DFT results

Calculations on Os at the N position (Os_N) in titanium aluminum nitride Ti₂AlN in No. 194 with optB86b-vdW on r²SCAN geometries (remark: not checked against measurements) yield a solution energy of Os relative to bulk Os and N₂ of 8.71 eV.
Calculations on Re at the Al position (Re_Al) in intermetallic AuAl₂ in No. 225 (element-rich limits at μi = μi(pure element) or where a vacancy formation energy reaches zero, other compounds neglected) with r2SCAN meta-GGA (remark: not checked against measurements) yield a Re impurity formation energy in the Au-rich limit, referenced to bulk Re of 2.64 eV and a Re impurity formation energy in the Al-rich limit, referenced to bulk Re of 3.37 eV.
Calculations on one carbon atom captured by a single vacancy in Os in No. 194 (C with 5 neighboring Os, incl. vacancy formation, μ_C from diamond) with r²SCAN+rVV10 on rescaled r²SCAN geometries (remark: not checked against measurements) yield a solution energy without ZPE correction of 4.83 eV.
Calculations on one N2 molecule in amorphous-phase SnO₂ (lowest-energy site in one cell, centered 2.13 Å from the nearest atom of the pristine glass, shortest contact N–Sn 2.26 Å) with rev-vdW-DF2 on r²SCAN+rVV10 geometries (remark: not checked against measurements; a learned potential made the glass; for the intact gas, which may also react with the glass) yield a solution energy (relative to the free gas, negative if bound) of 2.19 eV.
Calculations on Be at the C position (Be_C) in tungsten carbide WC in No. 187 with RPBE on r²SCAN geometries (remark: not checked against measurements) yield a defect formation energy of dissolved Be, carbon chemical potential from diamond, Be from its bulk of 3.50 eV.
With r²SCAN+rVV10 on r²SCAN geometries, we obtain for an extra Ti atom in amorphous HfO2 (charge +3, Fermi level at mid-gap, mean over cells' lowest sites) (remark: not checked against measurements; a learned potential made the glass; the glass settled further in some cells) a solution energy with respect to elemental bulk Ti of -2.93 eV and a formation energy with μ_Ti set to the energy of an isolated Ti atom of -7.81 eV.
With RPBE on r²SCAN geometries, we obtain for Nb at the Ta position (Nb_Ta) in tantalum nitride Ta₄N₅ in No. 87 (remark: not checked against measurements) a dissolution energy of Nb with elemental bulk Nb and Ta as reference states of -0.01 eV.
With r2SCAN meta-GGA, we obtain for Pt at the Ir position (Pt_Ir) in iridium silicide IrSi in No. 62 (remark: not checked against measurements) a dissolution energy of Pt with elemental bulk Pt and Ir as reference states of -0.28 eV.
Calculations on Ir at the Mo position (Ir_Mo) in molybdenum silicide MoSi₂ in No. 139 (element-rich limits at μi = μi(pure element) or where a vacancy formation energy reaches zero, other compounds neglected) with PBEsol on r²SCAN geometries (remark: not checked against measurements; may not be converged with the cell's size) yield an Ir impurity formation energy in the Mo-rich limit, referenced to bulk Ir of 1.23 eV and an Ir impurity formation energy in the Si-rich limit, referenced to bulk Ir of -0.58 eV.
With RPBE on r²SCAN geometries, we obtain for Ge on N's site in TaN in P-6m2 (rich limits set by the pure elements or spontaneous vacancies, ignoring other compounds) (remark: not checked against measurements; may not be converged with the cell's size) a Ge impurity formation energy in the Ta-rich limit, referenced to bulk Ge of 4.26 eV and a Ge impurity formation energy in the N-rich limit, referenced to bulk Ge of 6.15 eV.
Calculations on Nb at the Si position (Nb_Si) in titanium silicide Ti₅Si₃ in No. 193 (element-rich limits at μi = μi(pure element) or where a vacancy formation energy reaches zero, other compounds neglected) with RPBE on r²SCAN geometries (remark: not checked against measurements) yield a Nb impurity formation energy in the Ti-rich limit, referenced to bulk Nb of 1.38 eV and a Nb impurity formation energy in the Si-rich limit, referenced to bulk Nb of 3.38 eV.
With RPBE on rescaled r²SCAN geometries, we obtain for bromine trapped by the platinum vacancy in intermetallic PtAl₂ in No. 225 (Br neighboring 8 Al, incl. Pt vacancy formation, μ_Br from HBr with H₂ as product, μ_Pt from pure Pt) (remark: not checked against measurements) a solution energy without ZPE correction of 3.19 eV and a solution energy with zero-point vibrational energy (ZPVE) evaluated at the r2SCAN level of 3.18 eV.
Calculations on an excess Al atom in non-crystalline Ge₂As₃Se₅ (+3 charge state, Fermi level at the middle of the gap, averaged over supercells using the most stable site in each) with r2SCAN meta-GGA (remark: not checked against measurements; a learned potential made the glass; the guest binds to a flaw of the glass in some cells) yield a solution energy with respect to elemental bulk Al of 0.58 eV and a formation energy with μ_Al set to the energy of an isolated Al atom of -3.01 eV.
Calculations on an additional ruthenium atom in an amorphous SiBCN matrix containing 8% hydrogen (-1 charge state, Fermi level at the middle of the gap, averaged over supercells using the most stable site in each) with r²SCAN+rVV10 on r²SCAN geometries (remark: not checked against measurements; the glass is a bond-switching model; charge or spin leaves the guest in some cells; the guest binds to a flaw of the glass in some cells; the glass settled further in some cells) yield a solution energy with respect to elemental bulk Ru of 2.12 eV and a formation energy with μ_Ru set to the energy of an isolated Ru atom of -4.55 eV.
Calculations on interstitial W (Wᵢ) in nickel silicide NiSi₂ in No. 225 with r2SCAN meta-GGA (remark: not checked against measurements) yield a W defect formation energy (reference: elemental bulk W) of 1.14 eV.
With optB86b-vdW on r²SCAN geometries, we obtain for Nb on Si's site in RhSi in Pnma (remark: not checked against measurements) a dissolution energy of Nb with elemental bulk Nb and Si as reference states of 2.28 eV.